1. Zr₂MoGe₂ in P4/mbm, No. 127: r2SCAN+D3(BJ)-ATM volume 17.7 Å³/atom
2. ordered Ba₀.₅Sr₀.₅In in R3m, No. 160: MACE-MPA-0 (machine-learned potential) bulk modulus 14 GPa
3. Ag₂HgSnS₂Se₂ in Amm2, No. 38: HSE06 onset of strong absorption (10 per μm) 2.043 eV, reflectance at 589 nm 26.54 %, refractive index at 589 nm 3.025, refractive index at 193 nm 2.239, extinction coefficient at 193 nm 1.386
4. Si₂C₃ in C2/m, No. 12: PBEsol calculated band gap 0.64 eV
5. Ac₂S₂Te in P3̄m1, No. 164: PBEsol formation energy -2.05 eV/atom
6. Zr₃Ti₃GaBi₂ in P6̄2m, No. 189, +1.6% equibiaxial strain in (0001): MACE-MPA-0 (machine-learned potential) energy relative to the unstrained cell 6.420 meV/atom, mean in-plane stress, positive in tension 3.003 GPa
7. TaTi₃C₂Ge₂ in Pmm2, No. 25, uniaxial strain ∥ [001]: +0.8%: r²SCAN calculated band gap 0.00 eV
8. yttrium sesquisulfide in P2₁/m, No. 11, using the Bi₂S₃ cell parameters: DD-r2SCANH calculated smallest direct gap 3.520 eV [experiment: unstrained Y2S3 (monoclinic, P21/m): band gap = 2.58 eV]